Calculated properties

## H2* dissociation to 2 H* on Mo(110) pre-covered with 10.7 H atoms/nm², lateral cell area: 1.12 nm²
harmonic transition-state theory on optB88-vdW//rev-vdW-DF2 results
remark: the same calculation in rev-vdW-DF2 missed its lab check on clean surfaces' barriers
common logarithm of the rate constant of the back reaction in s⁻¹ per site, at 300 °C and unit coverages: 4.3
log10 of the unblocked reaction probability per gas-surface encounter at 300 °C (no blocking by the layer): -0.9

## SiH2OH(ads) → SiH2(ads) + OH(ads) on hexagonal MoSi2(10-11) (Si termination)
harmonic transition-state theory on rev-vdW-DF2 results
remark: this method missed its lab check on barriers
common logarithm of the rate constant of the back reaction in s⁻¹ per site, at 300 °C and unit coverages: 10.1

## decomposition of surface-bound RuO(CH2CHCHCH2) to surface-bound Ru(CH2CHCHCH2) and oxygen adatom on Ru(10-15)
harmonic transition-state theory on r2SCAN+rVV10//rev-vdW-DF2 results
remark: the same calculation in rev-vdW-DF2 missed its lab check on barriers
common logarithm of the rate constant of the back reaction in s⁻¹ per site, at 300 °C and unit coverages: 5.6

## N transfer from adsorbed HCN to the Si/Ti-terminated C54-TiSi2(131) surface (unit cell with a < b < c) to give CH* and N*
harmonic transition-state theory on optB88-vdW//rev-vdW-DF2 results
remark: the same calculation in rev-vdW-DF2 missed its lab check on barriers
common logarithm of the rate constant of the back reaction in s⁻¹ per site, at 300 °C and unit coverages: -3.1
log10 of the fraction of gas-phase collisions with the surface that lead to reaction at 300 °C: 0.0